Compound; Space group; System; Theory; Result
SrLaAgTe2S; Cmcm; -; HSE06+SOC; undoped Seebeck coefficient with scattering by density of states (900 K) -157 μV/K
BaCuO2(O2); P-1; -; r2SCAN and HSE06; highest polar longitudinal frequency 1157 cm-1
beta-Y2NCl3; -; -; r2SCAN meta-GGA; "highest phonon frequency 609 cm-1; mean phonon frequency 226 cm-1; Debye temperature of the mean phonon frequency 434 K; widest phonon gap 63 cm-1; zero point energy 42.1 meV/atom; isochoric specific heat at 298 K 0.446 J/(g K)"
CsGdS2; R-3m; 300 K; r2SCAN+rVV10; "frequency below which heat is carried in 100 nm grains (50%) 58 cm-1; frequency below which heat is carried in 100 nm grains (90%) 115 cm-1"